Computed values

[r2SCAN on r2SCAN+rVV10 geometries] unsupported 5-cation-layer ZrO2 (111) slab cleaved from the cubic Fm-3m phase, pristine surface, fixed symmetry (remark: not checked against measurements): parent bulk phase energy with the monoclinic (P21/c) bulk set to zero = 167.6 meV per cation
[one-shot HSE06 on r2SCAN+rVV10 orbitals and geometries] unsupported (001) nanosheet comprising 6 cationic layers of t-HfO2 (P42/nmc), orientation given for a 3.6 × 3.6 × 5.2 Å bulk cell, top and bottom each with 2 × (O exchanged for 2 F) per 25 Å² (remark: not checked against measurements): parent bulk phase energy with the monoclinic (P21/c) bulk set to zero = 155.5 meV per cation
[PBEsol on r2SCAN+rVV10 geometries] unsupported (110) nanosheet comprising 6 cationic layers of t-Hf0.5Zr0.5O2 (P42/nmc), 3.6 × 3.6 × 5.2 Å cell setting, Hf/Zr ordered in alternate layers, substitutional NH on 2 O site(s) per 26 Å² of each surface (remark: not checked against measurements): parent bulk phase energy with the monoclinic (P21/c) bulk set to zero = 106.6 meV per cation